DFT results

At the PET-MAD-S 1.6 (machine-learned potential) level, WSO₂ (Cmmm) (remark: doubtful: the cell and its end members may not have kept one structure) shows a mixing enthalpy with respect to P6/mmm WO₃ and P6/mmm WS₃ of 256.3 meV/atom.